First-principles data

orthorhombic BaTiO3, interstitial fluorine / r2SCAN, against HSE06's band edges / donor ionisation energy (E_C − E_D): 1.23 eV / acceptor ionization energy ΔE_A from the valence band edge: 2.52 eV / ionization energy of the deepest defect level, measured from the nearer band edge: 1.23 eV
In4SnSe4 (space group Pa-3), interstitial Li / a hydrogen-like model (on r2SCAN's band mass) (remark: a hydrogen-like estimate) / donor ionisation energy (E_C − E_D): 0.01 eV / ionization energy of the deepest defect level, measured from the nearer band edge: 0.01 eV
2H-WS2 (space group P6_3/mmc), ruthenium substituting for tungsten / r2SCAN+rVV10, against HSE06's band edges / donor ionisation energy (E_C − E_D): 1.09 eV / acceptor ionization energy ΔE_A from the valence band edge: 1.36 eV / ionization energy of the deepest defect level, measured from the nearer band edge: 0.48 eV
orthorhombic InSbSe3 (space group Pnma), silicon substituting for indium / a hydrogen-like model (on r2SCAN's band mass) (remark: a hydrogen-like estimate) / donor ionisation energy (E_C − E_D): 0.01 eV / ionization energy of the deepest defect level, measured from the nearer band edge: 0.01 eV
HgCd3S4 (space group P-43m), interstitial Ni / r2SCAN+rVV10, against HSE06's band edges / donor ionisation energy (E_C − E_D): 0.28 eV / ionization energy of the deepest defect level, measured from the nearer band edge: 0.78 eV
tetragonal AgIn3Sb2Te2 (space group P-4m2), interstitial chlorine / r2SCAN+rVV10, against HSE06's band edges / donor ionisation energy (E_C − E_D): 0.33 eV / acceptor ionization energy ΔE_A from the valence band edge: 0.12 eV / ionization energy of the deepest defect level, measured from the nearer band edge: 0.12 eV
trigonal Bi3Te2S (space group P-3m1), interstitial calcium / a hydrogen-like model (on r2SCAN+rVV10's band mass) (remark: a hydrogen-like estimate) / donor ionisation energy (E_C − E_D): 0.00 eV / ionization energy of the deepest defect level, measured from the nearer band edge: 0.00 eV
rhombohedral Ba3Sc4O9 (space group R-3m), interstitial potassium / r2SCAN, against HSE06's band edges / donor ionisation energy (E_C − E_D): 0.67 eV / ionization energy of the deepest defect level, measured from the nearer band edge: 0.67 eV
rhombohedral Bi3InO6 (space group R-3), interstitial zinc / r2SCAN, against HSE06's band edges / donor ionisation energy (E_C − E_D): 0.94 eV / ionization energy of the deepest defect level, measured from the nearer band edge: 0.94 eV
triclinic ReTe2 (space group P-1), interstitial iron / r2SCAN+rVV10, against HSE06's band edges / donor ionisation energy (E_C − E_D): 0.44 eV / ionization energy of the deepest defect level, measured from the nearer band edge: 0.43 eV
β-SiC, iron substituting for silicon / r2SCAN, against HSE06's band edges / donor ionisation energy (E_C − E_D): 1.22 eV / acceptor ionization energy ΔE_A from the valence band edge: 1.55 eV / defect PL peak position: 0.98 eV
trigonal Sr9Sn3O2 (space group P-3m1), interstitial bromine / a hydrogen-like model (on r2SCAN's band mass) (remark: a hydrogen-like estimate) / donor ionisation energy (E_C − E_D): 0.00 eV / ionization energy of the deepest defect level, measured from the nearer band edge: 0.00 eV
Y3Ga5O12 (space group Ia-3d), interstitial Na / r2SCAN, against HSE06's band edges / donor ionisation energy (E_C − E_D): 0.82 eV / ionization energy of the deepest defect level, measured from the nearer band edge: 0.82 eV
cubic ordered In0.75Ga1.25O3 (space group Ia-3d), interstitial carbon / a hydrogen-like model (on r2SCAN's band mass) (remark: a hydrogen-like estimate) / donor ionisation energy (E_C − E_D): 0.01 eV
γ-Y2Si2O7 (space group P2_1/c), interstitial potassium / r2SCAN, against HSE06's band edges / donor ionisation energy (E_C − E_D): 1.73 eV / ionization energy of the deepest defect level, measured from the nearer band edge: 1.73 eV
triclinic In4Sn3O12 (space group P-1), interstitial chlorine / r2SCAN, against HSE06's band edges / donor ionisation energy (E_C − E_D): 0.64 eV / acceptor ionization energy ΔE_A from the valence band edge: 2.12 eV / ionization energy of the deepest defect level, measured from the nearer band edge: 0.91 eV
Bi2SiO5 (space group Cmc21), Ti on Bi's site / r2SCAN, against HSE06's band edges / donor ionisation energy (E_C − E_D): 0.86 eV / acceptor ionization energy ΔE_A from the valence band edge: 3.98 eV / ionization energy of the deepest defect level, measured from the nearer band edge: 0.86 eV
monoclinic Sr2Hf3O8 (space group C2/m), interstitial nickel / r2SCAN, against HSE06's band edges / donor ionisation energy (E_C − E_D): 2.11 eV / ionization energy of the deepest defect level, measured from the nearer band edge: 2.73 eV
hexagonal Na3Ca3AlP4 (space group P6_3mc), nickel substituting for aluminum / r2SCAN, against HSE06's band edges / donor ionisation energy (E_C − E_D): 1.60 eV / acceptor ionization energy ΔE_A from the valence band edge: 1.07 eV / ionization energy of the deepest defect level, measured from the nearer band edge: 0.84 eV
cubic ZrW2O8 (space group P2_13), interstitial phosphorus / r2SCAN, against HSE06's band edges / donor ionisation energy (E_C − E_D): 1.54 eV / acceptor ionization energy ΔE_A from the valence band edge: 3.64 eV / ionization energy of the deepest defect level, measured from the nearer band edge: 2.20 eV
tetragonal DyNbO4, interstitial iron / r2SCAN, against HSE06's band edges (remark: 4f levels left out) / donor ionisation energy (E_C − E_D): 1.37 eV / ionization energy of the deepest defect level, measured from the nearer band edge: 2.24 eV
tetragonal AgMg2AlTe4 (space group I-42m), nickel substituting for aluminum / r2SCAN+rVV10, against HSE06's band edges / donor ionisation energy (E_C − E_D): 2.51 eV / acceptor ionization energy ΔE_A from the valence band edge: 0.95 eV / ionization energy of the deepest defect level, measured from the nearer band edge: 0.95 eV
trigonal Ca3Mg2Cu2P4 (space group P-3m1), interstitial lithium / a hydrogen-like model (on r2SCAN's band mass) (remark: a hydrogen-like estimate) / donor ionisation energy (E_C − E_D): 0.03 eV / ionization energy of the deepest defect level, measured from the nearer band edge: 0.03 eV
orthorhombic Bi2O2S (space group Pnnm), phosphorus substituting for bismuth / a hydrogen-like model (on r2SCAN's band mass) (remark: a hydrogen-like estimate) / donor ionisation energy (E_C − E_D): 0.00 eV
orthorhombic ordered Hg0.25Zn0.75Te (space group Pmn2_1), bismuth substituting for tellurium / r2SCAN+rVV10, against HSE06's band edges / donor ionisation energy (E_C − E_D): 1.58 eV / acceptor ionization energy ΔE_A from the valence band edge: 0.46 eV / ionization energy of the deepest defect level, measured from the nearer band edge: 0.46 eV
tetragonal MgCdGe2As4 (space group I-4), interstitial cadmium / r2SCAN+rVV10, against HSE06's band edges / donor ionisation energy (E_C − E_D): 0.23 eV / ionization energy of the deepest defect level, measured from the nearer band edge: 0.27 eV
layered perovskite Ca2Nb2O7 (space group P2_1), silver substituting for calcium / r2SCAN, against HSE06's band edges / donor ionisation energy (E_C − E_D): 3.22 eV / acceptor ionization energy ΔE_A from the valence band edge: 1.96 eV / ionization energy of the deepest defect level, measured from the nearer band edge: 1.96 eV / defect PL peak position: 1.56 eV / classical capture barrier: 0.56 eV
cubic ordered In0.25Al0.75P (space group P-43m), silver substituting for aluminum / r2SCAN, against HSE06's band edges / donor ionisation energy (E_C − E_D): 2.07 eV / ionization energy of the deepest defect level, measured from the nearer band edge: 1.03 eV
cubic ZrOSe (space group P2_13), interstitial sodium / r2SCAN, against HSE06's band edges / donor ionisation energy (E_C − E_D): 0.04 eV / ionization energy of the deepest defect level, measured from the nearer band edge: 0.04 eV
monoclinic SiSe2 (space group P2_1/c), tin substituting for selenium / r2SCAN+rVV10, against HSE06's band edges / donor ionisation energy (E_C − E_D): 2.32 eV / acceptor ionization energy ΔE_A from the valence band edge: 2.40 eV / ionization energy of the deepest defect level, measured from the nearer band edge: 0.92 eV / defect PL peak position: 1.91 eV / classical capture barrier: 2.18 eV
tetragonal ordered AlAs0.5P0.5 (space group P-4m2), interstitial hydrogen / r2SCAN, against HSE06's band edges / donor ionisation energy (E_C − E_D): 0.77 eV / ionization energy of the deepest defect level, measured from the nearer band edge: 0.77 eV / acceptor ionization energy ΔE_A from the valence band edge: 1.15 eV / formation energy of interstitial H⁺ with the Fermi level at the valence band maximum: 0.90 eV
L-LiTa3O8, molybdenum substituting for tantalum / r2SCAN, against HSE06's band edges / donor ionisation energy (E_C − E_D): 1.71 eV / acceptor ionization energy ΔE_A from the valence band edge: 3.92 eV / ionization energy of the deepest defect level, measured from the nearer band edge: 1.71 eV